BeSrSi2 in Cmcm; vdW-DF-cx; heat of formation: -0.30 eV atom⁻¹